Simulation summary

CsRuCl6 [R-3m] was studied in HSE06, where its calculated minimum direct energy gap equals 1.68 eV.